Computed values

| Compound | Case | Theory | Remark | ΔE_ads relative to the clean surface (positive = weaker adsorption) [eV] |
|---|---|---|---|---|
| Ir(C2H4)2(O2C5H7) adsorbed on CH3-precovered Ir(211) at 6.6 CH3 nm⁻² | 1.82 nm² cell, acac: acetylacetonate | r2SCAN+rVV10//rev-vdW-DF2 | the same calculation in rev-vdW-DF2 missed its lab check on clean surfaces; it may split as it lands; it binds differently on the clean surface | 3.03 |
| HCHO on Ru(0001) precovered with C7H11 (2,4-dimethylpentadienyl) at 1.3 per nm² | 1.59 nm² cell, dmpd: 2,4-dimethylpentadienyl | optB88-vdW//rev-vdW-DF2 | the same calculation in rev-vdW-DF2 missed its lab check on clean surfaces; the clean surface's cell may differ in width | -0.13 |
| H2O adsorbed on Mo(321) precovered with 2.4 (Cp) per nm² | 1.67 nm² cell | rev-vdW-DF2 | this method missed its lab check on clean surfaces; the layer has a lower arrangement that the search missed; the clean surface's cell may differ in width | 0.25 |
| Rh(acac)3 on the B-covered Rh(211) surface (B coverage 11.2 nm⁻²) | 1.78 nm² cell, acac: acetylacetonate | rev-vdW-DF2 | this method missed its lab check on clean surfaces; the surface itself rearranges; the clean surface was searched harder than the layer | 0.19 |
| Si3H8 adsorbed on the CO-precovered (8.6 nm⁻²), Ni/Si-terminated NiSi(111) surface | 1.16 nm² surface supercell | RPBE//rev-vdW-DF2 | the same calculation in rev-vdW-DF2 missed its lab check on clean surfaces; the surface itself rearranges; an adsorbed state may be short-lived | 0.07 |
| SiH3 adsorbate on tetragonal MoSi2(112) (Si termination) precovered with (CH3)3CN at 2.4 nm⁻² | 1.65 nm² surface supercell | RPBE//rev-vdW-DF2 | the same calculation in rev-vdW-DF2 missed its lab check on clean surfaces; the clean surface's cell may differ in width | 0.79 |